LaPt2Sb2 [P4/nmm] | DFT (r2SCAN) | CIE L* 76 | a* coordinate in CIELAB color space -2 | yellowness (b*) 3 | C* (CIELAB color) 4
Sr2ZnF6 [Cmce, #64] | hybrid DFT (HSE06) | calculated energy gap 7.2 eV
Rb3PuCl6 [P2_1/c, #14] | r²SCAN+U | Pu magnetic moment 4.72 μ_B
TiTaWMo [F-43m, #216] | DFT (r2SCAN) | formation energy 0.0 eV atom⁻¹
CsUSe2 [R-3m] | hybrid DFT (HSE06) | calculated smallest direct gap 0.66 eV
C12H12BiCl3N2 [P-1] | r²SCAN+rVV10 shifted to the HSE06 gap | static refractive index n(0) 1.83 | high-frequency dielectric constant 3.36 | n(589 nm) 1.88 | birefringence in the long-wavelength limit 0.191 | birefringence at 589 nm 0.209 | νd 24
Zr2Rh2BiSb [Pm, #6] | DFT (r2SCAN) | electron occupation of the 4d subshell per zirconium atom 2.9 | occupied Zr 4d band center relative to the valence band maximum -2.11 eV | electron occupation of the 4d subshell per rhodium atom 8.4 | occupied Rh 4d band center relative to the valence band maximum -2.68 eV | electron occupation of the 6s subshell per bismuth atom 1.6 | occupied Bi 6s band center relative to the valence band maximum -11.43 eV
CaYAuSi3 [Fmmm, #69] | DFT (r2SCAN) | plasma frequency 3.42 eV | RMS Fermi velocity 4.88 ×10⁵ m/s | λ × ρ0 21.6 ×10⁻¹⁶ Ω m² | smallest principal plasma frequency 3.01 eV | largest intraband plasma frequency 3.83 eV | resistivity scaling figure of merit ρλ for the best axis 17.4 ×10⁻¹⁶ Ω m²
In2AlCrS6 [C2/c, #15] | DFT (r2SCAN) | net magnetization 0.0 Bohr magnetons per atom
K2Hg2TeO6 [C2/m, #12] | DFT (r2SCAN) | electron occupation of the 3p subshell per potassium atom 6.0 | occupied K 3p band center relative to the valence band maximum -12.59 eV | electron occupation of the 5d subshell per mercury atom 9.9 | occupied Hg 5d band center relative to the valence band maximum -5.46 eV | electron occupation of the 5s subshell per tellurium atom 0.7 | occupied Te 5s band center relative to the valence band maximum -9.53 eV
Y4NiSn8 [Pmm2, #25] | DFT (r2SCAN) | bulk modulus B0 67 GPa
NaLiTcF6 [P-31c, #163] | hybrid DFT (HSE06) | calculated smallest direct gap 5.90 eV